DFT results

HISS predicts that Pd2In3 (#164) (under uniaxial strain of -1% in the [11-20] direction) has a density of states N(E) averaged over approximately EF ± 0.2 eV of 0.220 states/eV per atom, a strain energy per atom of 0.669 meV per atom and a tension-positive uniaxial stress of -1.137 GPa.
HISS predicts that HgAsP (#160) has a theoretical smallest valence-to-conduction band gap at the same k-point of 1.558 eV.
LDA gives PtSi2 (Fm-3m) an average volume per atom of 15.6 A^3/atom.
r2SCAN predicts that TiO (P-62m) has a density of states N(E) averaged over approximately EF ± 0.2 eV of 0.109 states/eV per atom, a polarization-averaged intraband plasma energy of 1.913 eV, a Drude plasma frequency for light polarized in the basal plane of 1.911 eV, a free-carrier plasma energy in the c direction of 1.918 eV, an orientation-averaged ρλ product of 54.97 10⁻¹⁶ Ω m² and a ρ0λ within the basal plane of 53.23 10⁻¹⁶ Ω m².